compound, system, functional, remark, result
"native cobalt oxide, modelled as wurtzite CoO(0001) with 5.7 bridging OH/nm²", "reaction O-H* + Hf(NMe2)4 → O-Hf(NMe2)3* + HNMe2 (Hf(NMe2)4 = tetrakis(dimethylamido)hafnium) at a full inhibitor layer of aniline (bound by aniline + OH* → C6H6N* + H2O; 3.6 per nm²), 1.40 nm² cell, gas at 10 Pa", transition-state theory on optB88-vdW//r²SCAN+rVV10, "not checked against measurements; a product has no bond to the surface, and might desorb; a surface atom is drawn up, over an unknown barrier; this method nearly closes the oxide's gap; with estimated vibrations", "log10 of the site-normalised net rate (s⁻¹) at 150 °C, parallel reactions not considered -9.2; log10 of the site-normalised net rate (s⁻¹) at 250 °C, parallel reactions not considered -8.8; log10 of the site-normalised net rate (s⁻¹) at 350 °C, parallel reactions not considered -8.6"
amorphous Ta2O5 with 4.7 OH/nm², "reaction [C5H7O2]* + Hf(NMe2)4 → NMe2* + [C5H7O2]Hf(NMe2)3* (Hf(NMe2)4 = tetrakis(dimethylamido)hafnium) at a full inhibitor layer of acetylacetone (enol) (bound by Hacac + OH* → C5H7O2* + H2O; 3.1 per nm²), less one molecule per cell,, 1.27 nm² cell, gas at 10 Pa", transition-state theory on optB88-vdW//r²SCAN+rVV10, "not checked against measurements; from a constrained structure, not a true saddle; one patch of a glass that a learned potential made; other bonds change too; the product can fall back, so it assumes a further step that takes 1 s; the slab has a lower form; with estimated vibrations", "log10 of the site-normalised net rate (s⁻¹) at 150 °C, parallel reactions not considered 3.2; log10 of the site-normalised net rate (s⁻¹) at 250 °C, parallel reactions not considered -0.4; log10 of the site-normalised net rate (s⁻¹) at 350 °C, parallel reactions not considered -3.5"
"Ru (0001), bare", "reaction [CH3S]* + Hf(NMe2)4 → NMe2* + [CH3S]Hf(NMe2)3 (Hf(NMe2)4 = tetrakis(dimethylamido)hafnium) at a full inhibitor layer of methanethiol (bound by MeSH → CH3S* + ½ H2; 6.3 per nm²), less one molecule per cell,, 1.57 nm² cell, gas at 10 Pa", transition-state theory on optB88-vdW//r²SCAN+rVV10, not checked against measurements; no saddle was found; the products lie above the transition state; with estimated vibrations, "log10 of the site-normalised net rate (s⁻¹) at 150 °C, parallel reactions not considered -15.1; log10 of the site-normalised net rate (s⁻¹) at 250 °C, parallel reactions not considered -11.7; log10 of the site-normalised net rate (s⁻¹) at 350 °C, parallel reactions not considered -9.4"
low-cristobalite SiO2(101) carrying 4.9 surface-bound NH2 species per nm², "reaction NH2* + aniline → NHPh* + NH3, 1.63 nm² cell, gas at 10 Pa", transition-state theory on ωB97M-V//r²SCAN+rVV10, "r2SCAN+rVV10 missed its lab check on sticking probabilities; the slab has a lower form; the surface is metastable, as it has a lower form", "log10 of the site-normalised net rate (s⁻¹) at 150 °C, parallel reactions not considered -12.5; log10 of the site-normalised net rate (s⁻¹) at 250 °C, parallel reactions not considered -10.3; log10 of the site-normalised net rate (s⁻¹) at 350 °C, parallel reactions not considered -8.8; log10 of the site-normalised net rate (s⁻¹) at 450 °C, parallel reactions not considered -7.7"